Q: What does DD-PBE0 give for an O vacancy in amorphous In2O3 (in cells of 150 atoms) (averaged over sites) (remark: a learned potential made the glass; leaves out levels buried in the valence band, so may be too shallow; some of its traps are shallow in r2SCAN, and may ionise in a larger cell)?
A: The occupied defect-state KS energy minus CBM energy, charge 0 is -1.17 eV.

Q: What does HISS give for hydrogen interstitial defect in amorphous In-Ga-Sn oxide of metal composition In:Ga:Sn = 1:1:1 (averaged over sites) (remark: a learned potential made the glass; not checked against measurements; leaves out levels buried in the valence band, so may be too shallow; some of its traps are shallow in r2SCAN, and may ionise in a larger cell)?
A: The filled Kohn-Sham defect level relative to the conduction band minimum, charge -1, as a hydroxyl beside two trapped electrons is -1.45 eV.

Task: estimate the HISS result for oxygen vacancy in amorphous indium–tungsten oxide (In:W atomic ratio 5:1) (averaged over sites) (remark: a learned potential made the glass; leaves out levels buried in the valence band, so may be too shallow).
Answer: occupied defect-state KS energy minus CBM energy, charge 0 -2.06 eV

Task: estimate the r²SCAN result for an O vacancy holding one H in amorphous In-Al oxide (In:Al = 2:1) (averaged over sites) (remark: a learned potential made the glass; not checked against measurements; leaves out levels buried in the valence band, so may be too shallow; some of its traps are shallow in r2SCAN, and may ionise in a larger cell).
Answer: occupied defect-state KS energy minus CBM energy, charge -1 -0.43 eV

Q: What does HISS give for interstitial H in amorphous In-Ge oxide (In:Ge = 5:1) (mean over sites) (remark: a learned potential made the glass; not checked against measurements; leaves out levels buried in the valence band, so may be too shallow; some of its traps are shallow in r2SCAN, and may ionise in a larger cell)?
A: The filled Kohn-Sham defect level relative to the conduction band minimum, charge -1, as a hydroxyl beside two trapped electrons is -1.57 eV.

Task: estimate the HISS result for hydrogen interstitial defect in amorphous In-Sn-Zn oxide of metal composition In:Sn:Zn = 4:1:1 (averaged over sites) (remark: a learned potential made the glass; not checked against measurements; leaves out levels buried in the valence band, so may be too shallow; some of its traps are shallow in r2SCAN, and may ionise in a larger cell).
Answer: filled Kohn-Sham defect level relative to the conduction band minimum, charge -1, as a hydroxyl beside two trapped electrons -1.06 eV